Simulation summary

Compound	Symmetry	Case	Functional	Remark	Result
trigonal LaAuCdAs2	P3m1	-	rSCAN	-	DOS near EF (about ±0.2 eV) 0.024 states/eV per atom
monoclinic C14H4S12	P21	-0.8% [100] uniaxial strain	r2SCAN+D3(BJ)	doubtful: the cell isn't fully relaxed	E(ε) − E(0) 0.256 meV atom⁻¹; longitudinal stress in uniaxial tension (+) or compression (−) -0.131 GPa
rhombohedral In3AlP4	R-3m	+1.5% [0001] uniaxial strain	PBEsol	-	cell volume per atom 19.3 A^3/atom
SnBr2I2	C2/c	at 2 GPa	r2SCAN+D3(BJ)	doubtful	hole conductivity effective mass (directional harmonic mean) 0.727 mₑ
trigonal NbPt4Se8Te2	P3m1	under biaxial strain of +2.4% in the (0001) plane	rVV10	-	DOS near EF (about ±0.4 eV) 0.422 states/eV per atom; E(ε) − E(0) 10.81 meV atom⁻¹; average in-plane stress (tensile positive) 3.047 GPa
trigonal Pt2NiAgAl6	P3m1	-	r²SCAN	-	heat of formation -0.70 eV atom⁻¹
monoclinic MoSbBi	C2/m	-	rev-vdW-DF2	doubtful: it relaxed to a cell whose proportions differ from the given one's by over 8%	cell volume per atom 25.1 A^3/atom
BaLaRu2O6	P4/mmm	-	LDA	doubtful: it includes the strain energy of another functional's geometry	heat of formation -2.33 eV atom⁻¹
orthorhombic MnFePtNi	Imm2	-	MACE-MPA-0 (machine-learned potential)	-	heat of formation -0.17 eV atom⁻¹
cubic Sc2Ti6N	Fm-3m	uniaxial ε_[001] = +3%, ε⊥ = 0	PBEsol	-	DOS near EF (about ±0.2 eV) 1.414 states/eV per atom; E(ε) − E(0) 5.808 meV atom⁻¹; longitudinal stress in uniaxial tension (+) or compression (−) 3.468 GPa
monoclinic ZrTeS4	P2/m	-	PET-OMAD-S+D3(BJ) (machine-learned potential)	-	cell volume per atom 21.6 A^3/atom
Sc2CoGa	P4/mmm	-	HISS	-	theoretical Eg 0.00 eV
monoclinic SrMgSCl2	P2/m	-	rev-vdW-DF2	-	hole conductivity effective mass (directional harmonic mean) 1.099 mₑ
hexagonal Hf3Zr3PdSb2	P-62m	-	vdW-DF-C09	doubtful: it includes the strain energy of another functional's geometry	heat of formation -0.61 eV atom⁻¹
cubic VRhTe	F-43m	-	r²SCAN	-	total magnetic moment per atom 0.67 Bohr magnetons per atom
CdInAlSe4	I-4	-	SevenNet-0 (machine-learned potential)	without LO-TO splitting	highest Γ-point phonon frequency 332 cm⁻¹
trigonal CsInMo2O8	P-3m1	+1.2% [11-20] uniaxial strain	HSE06	-	theoretical smallest direct gap 5.824 eV; E(ε) − E(0) 0.481 meV atom⁻¹; longitudinal stress in uniaxial tension (+) or compression (−) 0.706 GPa
monoclinic Sc4TeSe5	C2	+3.6% [100] uniaxial strain	DD-RSH-CAM	-	theoretical Eg 1.82 eV
monoclinic PbGaF5	C2/c	-	SOGGA	-	theoretical smallest direct gap 4.453 eV
tetragonal CaAg2SnS4	I-42m	-	PET-OMAD-S (machine-learned potential)	-	Hill shear modulus 7.80 GPa; Young's modulus (Voigt–Reuss–Hill average) 22.18 GPa; elastic tensor component C11 67.05 GPa; elastic tensor component C12 62.12 GPa; elastic tensor component C13 46.81 GPa; elastic tensor component C33 42.67 GPa
cubic CrMn2Pd	Fm-3m	constrained to the CrMn2Ni lattice	PBEsol+DMFT	-	theoretical Eg 0.00 eV
Pb3ZnSe3Te	Pm	-	PBEsol	-	cell volume per atom 33.4 A^3/atom
BaTi2TlO6	Cm	-	MS-PBEl	-	theoretical Eg 0.00 eV
monoclinic BaNa2GeSSe3	Cm	+2% (001) biaxial strain, out-of-plane dimension fixed	GLLB-SC	-	hole conductivity effective mass (directional harmonic mean) 1.214 mₑ
rhombohedral cobaltic chloride (CoCl3)	R-3	-	vdW-DF2	-	K0 26 GPa
orthorhombic CClN	Pmmn	at a pressure of 1.5 GPa	HSE06+D3	-	lowest q = 0 optical phonon frequency ν_opt (minus sign if imaginary) 74.67 cm⁻¹
Hf2O3	C2/m	-	PBEsol	-	cell volume per atom 12.6 A^3/atom
hexagonal YPo	P63/mmc	-	N12	doubtful	average band velocity magnitude at EF 3.933 10⁵ m/s
PdTa2O6	Cmmm	-	LAK	doubtful: it includes the strain energy of another functional's geometry	energy per atom referenced to the P42/mnm atomic arrangement 50.23 meV atom⁻¹
Sc6TeO4	C2/m	-	HSE06	-	cell volume per atom 14.6 A^3/atom
monoclinic Cu2InGa4	C2/m	under biaxial strain of -3% in the (100) plane	PET-OMAD-S (machine-learned potential)	-	E(ε) − E(0) 7.602 meV atom⁻¹; average in-plane stress (tensile positive) -2.356 GPa
rhombohedral KBiZr2O6	R3	-	MACE-MPA-0 (machine-learned potential)	-	heat of formation -2.72 eV atom⁻¹